Calculated properties

| Formula | System | Theory | Remark | Favored charge state at EF = EV of orthorhombic Hf0.5Zr0.5O2 [e] | Stable charge state (EF at CBM of orthorhombic Hf0.5Zr0.5O2) [e] |
|---|---|---|---|---|---|
| an O vacancy with added H near the interface of orthorhombic Hf0.5Zr0.5O2(100) on amorphous SiO2 | 1.9 Å into the amorphous SiO2 from interface 1 | r2SCAN | one site in one model; shallow levels aren't counted; the passivant doesn't stay bonded at the defect; a nearby site is lower; a lower state of another sort isn't counted | 3 | -1 |